SrRuFeO₆ (P-31c)
functional: hybrid DFT (HSE06)
mean electron mass: 3.05 electron masses

CaNb₂Se₆ (C2/m)
functional: DFT-PBEsol
mean electron mass: 0.99 electron masses

C₁₀H₆B₂F₄N₄ (C2/m)
functional: HISS
mean electron mass: 3.10 electron masses

SrO (P6₃/mmc), (11-20) biaxial strain, ε = +1%
functional: DFT (LDA)
remark: doubtful
mean electron mass: 0.69 electron masses
experiment: unstrained SrO (Fm-3m): electron mass 0.77 m_e (polaron, Hall mobility)

SnPt2S3Se3 (P3m1), -2.4% biaxial strain in the (0001) plane
functional: rVV10
mean electron mass: 0.49 electron masses

rutile SnO2 (P42/mnm)
functional: r2SCAN+rVV10
mean electron mass: 0.22 electron masses
experiment: electron mass 0.3 m_e (density-of-states)

Ag₂CuF₄ (Cmce), (001) biaxial strain, ε = +1%
functional: DFT (r2SCAN)
mean electron mass: 0.52 electron masses

YScO₄ (Cm), (001) biaxial strain, ε = +1%
functional: DFT (r2SCAN)
remark: doubtful
mean electron mass: 4.06 electron masses

NbS₂H (R3m)
functional: HSE06+D3(BJ)
mean electron mass: 0.61 electron masses

CdAl₄SbAs₃Se (Pm)
functional: mBEEF
mean electron mass: 0.14 electron masses

C₁₄H₁₄PtO₁₆ (P-1)
functional: hybrid DFT (HSE06)
mean electron mass: 1.76 electron masses

CsKI₂O₆ (Pm)
functional: GLLB-SC
mean electron mass: 0.61 electron masses